Computed values

low-density amorphous structure of InGaZnO₄ at 4.75 grams per cubic centimetre, In atom (bonded to 5 O; 2.65 Å from the defect) at interstitial H (charge +1; as a hydroxyl; nearest metals Zn at 2.5 Å, Ga at 2.6 Å, Zn at 2.6 Å, In at 2.6 Å and In at 2.8 Å); HSE06 on r2SCAN geometries (remark: such values missed their lab check, which had only other elements; a learned potential made the glass); quadrupole coupling C_Q of ¹¹⁵In 375 MHz